Simulation summary

At the r2SCAN level, Sc3RhGa3Sn2 (P-62m) shows a Fermi-level DOS including spin-orbit effects of 0.28 per eV per atom.
At the r2SCAN level, Zr12In3Sb (Pmmm) shows a Fermi-level DOS including spin-orbit effects of 0.97 per eV per atom.
According to r2SCAN, Y2WMoC3 (Cm) has a Fermi-level DOS including spin-orbit effects of 0.37 per eV per atom.
According to r2SCAN, CaOsO4 (Cmcm) has a Fermi-level DOS including spin-orbit effects of 0.37 per eV per atom and a cohesive energy Ec including the spin-orbit interaction of 5.45 eV atom⁻¹.